Calculated properties

With HSE06, we obtain for (H3O)2KV3(HF)6F18 in R-3, #148 a volume of 14.5 Å³ per atom.
With r2SCAN, we obtain for Tl2Bi2Te in R-3m, #166 a bulk modulus of 21 GPa.
With r2SCAN, we obtain for SrMg2Sb2 in P-3m1, #164 a shear modulus of 29 GPa and a Young's modulus of 71 GPa.
With HSE06, we obtain for Ca2VO4 in Pbca a theoretical band gap of 2.57 eV.
With r2SCAN+rVV10, we obtain for YbCrSb in P4/nmm, #129 a net magnetic moment of 0.00 μB per atom.
With r2SCAN, we obtain for Mn3Te4 in P-43m, #215 a volume of 32.5 Å³ per atom.
With HSE06, we obtain for BaBiPdNbO6 in R3, #146 a theoretical band gap of 3.01 eV.
Calculations on BaTa2Se2S2 in Pmm2, #25 with r2SCAN+rVV10 yield a theoretical band gap of 0.39 eV.
Calculations on GeMo2N4 in Pc, #7 with r2SCAN yield a volume of 11.3 Å³ per atom.
With r2SCAN+U, we obtain for NiPdF4 in P2_1/c, #14 a density of 5.36 g/cm³ and an energy above competing phases of 15 meV/atom.
Calculations on SrCeMnCrO6 in Pc with r2SCAN+U yield a density of 6.10 g/cm³.
With r2SCAN+rVV10, we obtain for HoGaBr6 in P-1, #2 a density of 4.47 g/cm³ and an energy above competing phases of 4 meV/atom.
Calculations on La2Sn2Te in I4/mmm, #139 with r2SCAN yield a shear modulus of 28 GPa and a Young's modulus of 72 GPa.
With r2SCAN+rVV10, we obtain for In2VAsSe6 in P2_1/m, #11 a density of 5.57 g/cm³, an energy above competing phases of 22 meV/atom, a cohesive energy of 3.55 eV/atom and a states at Fermi level of 0.09 per eV per atom.
Calculations on cubic Y2O3 with r2SCANh yield a theoretical least direct gap of 5.51 eV, a theoretical band gap with spin-orbit coupling of 5.48 eV, a density of 5.05 g/cm³ and an energy above competing phases of -572 meV/atom. Experiment gives Y2O3 (Ia-3) a band gap of 5.6 eV (cubic), a band gap of 5.6 eV (approximate) and a density of 5 g/cm³ (cubic).
With r2SCAN+rVV10, we obtain for IrS2 in Fd-3m, #227 a formation energy of -0.29 eV per atom. In the lab, IrS2 (Pnma) shows a formation enthalpy of -138 kJ/mol.
Calculations on SrAlO2F in P2_1/m, #11 with r2SCAN yield a volume of 12.7 Å³ per atom.
With r2SCAN, we obtain for Zr3Nb4N8 in Cm an energy above competing phases of 32 meV/atom.
With r2SCAN, we obtain for YVSi in P4/nmm, #129 a volume of 19.0 Å³ per atom.
Calculations on Ca4HfSi4O14·5H2O in P1, #1 with r2SCANh yield a formation energy of -2.42 eV per atom.
With r2SCAN+rVV10, we obtain for SbC2N2F5 in Cmcm a volume of 15.8 Å³ per atom.
With r2SCAN, we obtain for Na2HgZnBr4 in I-42m, #121 a density of 3.92 g/cm³, an energy above competing phases of 105 meV/atom and a cohesive energy of 2.37 eV/atom.
With r2SCANh, we obtain for CaLaSc2Ta4O12 in Pmmm, #47 a net magnetic moment of 0.00 μB per atom.
With HSE06, we obtain for Be4AlC2N in P63mc a theoretical band gap of 2.51 eV.